DFT results

| compound | symmetry | case | functional | remark | E(pair) − E(isolated defects) [eV] |
|---|---|---|---|---|---|
| Ge3Bi12Si2Te19 | No. 157 | far pair | LDA | doubtful: it includes the strain energy of another functional's geometry | -0.075 |